With PBEsol at r2SCAN's lattice, we obtain for C on Si's site next to Ga on Si's site in alpha-quartz SiO2 in P3221 (charge -1, C1 symmetry) a defect bond length d_C-O (shortest) of 1.335 Å.